First-principles data

| crystal | symmetry | system | functional | remark | magnetization M [μ_B/atom] | experiment |
|---|---|---|---|---|---|---|
| Ta2Nb3Fe | #8 | - | r2SCAN meta-GGA | - | 0.08 | - |
| FeB (iron monoboride) | #141 | - | SCAN+rVV10 | - | 0.77 | FeB (FeB type, Pnma): saturation moment per atom = 0.56 μB (bulk magnetic measurements) |
| Ca2Cr3O8 | C2/m | (110) surface, 10.2 Å film | HSE06 hybrid DFT | - | 0.46 | - |
| RuCo3 | #187 | - | DFT (PBEsol) | - | 1.00 | - |
| CoPtCu | #107 | - | N12 | - | 0.64 | - |
| Cs4IrO4 | #12 | (010) surface, 13.3-Å-thick slab | r2SCAN meta-GGA | - | 0.33 | - |
| Ta2MnFe | #123 | (110) surface, 6.4-Å-thick slab | r2SCAN meta-GGA | - | 0.63 | - |
| GdCoSi3 | #42 | - | PBEsol+SOC | - | 1.36 | - |
| KTlInTiCl6 | #146 | - | vdW-DF | - | 0.10 | - |
| Pt6Ni5Zn | #71 | (001) surface, 11.4-Å-thick slab | r2SCAN meta-GGA | - | 0.54 | - |
| RuCo3Ni3Zn | Fmm2 | - | SCAN+rVV10 | - | 1.00 | - |
| TiMnPtAl | #216 | (110) surface, 4.2-Å-thick slab | r2SCAN meta-GGA | doubtful | 0.62 | - |